{"compound": "δ-MoN", "space_group": "P63mc", "method": "r2SCAN+SOC", "N(E) within ~0.4 eV of E_F [states/eV per atom]": 0.363}
{"compound": "La₂Pt₃GaSi₄", "space_group": "C222", "system": "Ba replacing La, site fraction 1/6", "method": "DFT-PBEsol", "N(E) within ~0.4 eV of E_F [states/eV per atom]": 0.352}
{"compound": "Zr6PtGe2", "space_group": "P31m", "method": "optB86b-vdW", "N(E) within ~0.4 eV of E_F [states/eV per atom]": 1.001}
{"compound": "TaCo₅", "space_group": "Cmmm", "system": "Zr replacing Ta, site fraction 1/6", "method": "DFT-PBEsol", "N(E) within ~0.4 eV of E_F [states/eV per atom]": 1.099, "spin polarization near E_F [%]": -34.62, "total magnetization of the cell [Bohr magnetons]": 28.89, "maximum atom-resolved spin moment [Bohr magnetons]": 1.296}
{"compound": "MgSc₂Al₉", "space_group": "P4/mmm", "system": "neutral missing Sc atom, 48-site supercell", "method": "r2SCAN+D3(BJ)-ATM", "N(E) within ~0.4 eV of E_F [states/eV per atom]": 0.327}
{"compound": "Sc₃Pt₃CuGe₂", "space_group": "P31m", "system": "Y replacing Sc, site fraction 1/9", "method": "DFT-r2SCAN", "N(E) within ~0.4 eV of E_F [states/eV per atom]": 0.475}
{"compound": "IrSn₂", "space_group": "Fm3̄m", "system": "Bi replacing Sn, site fraction 1/16", "method": "DFT-HSE06", "N(E) within ~0.4 eV of E_F [states/eV per atom]": 0.354}
{"compound": "titanium trialuminide", "space_group": "I4/mmm", "method": "optPBE-vdW", "N(E) within ~0.4 eV of E_F [states/eV per atom]": 0.399}
{"compound": "Hf₃TiNbN₅", "space_group": "R3m", "system": "neutral missing Hf atom (site 1 of 3), 40-site supercell", "method": "AM05", "N(E) within ~0.4 eV of E_F [states/eV per atom]": 0.316}
{"compound": "BaAgIn6", "space_group": "P4/mmm", "system": "Pd substituting for Ag, 1 in 4", "method": "DFT-r2SCAN", "N(E) within ~0.4 eV of E_F [states/eV per atom]": 0.326}
{"compound": "Zr₃TaS₈", "space_group": "R3̄m", "method": "HSE06+D3(BJ)", "N(E) within ~0.4 eV of E_F [states/eV per atom]": 0.255}
{"compound": "Ti3SnN", "space_group": "Cmcm", "system": "W substituting for Ti (15-fold site), 1 in 18", "method": "DFT-r2SCAN", "N(E) within ~0.4 eV of E_F [states/eV per atom]": 0.605}